crystal, system, theory, remark, ¹⁷O quadrupolar coupling constant C_Q [MHz]
amorphous-phase InGaZnO₄, "O atom (bonded to 2 In and 1 Zn; 3.31 Å from the defect) at an O vacancy (charge 0; the missing O was bonded to 2 Ga and 2 Zn; nearest metals Ga at 1.4 Å, Zn at 1.6 Å, Zn at 2.3 Å, Ga at 2.4 Å and Zn at 3.5 Å)", HSE06 on r2SCAN geometries, such values missed their lab check; a learned potential made the glass, 4.78